Computed values

We ran PBE+U+D3(BJ) on a (0001)-oriented surface of InCu3O2 (No. 166) (film thickness 6.5 Å) and found that its ionization potential is 4.8 eV.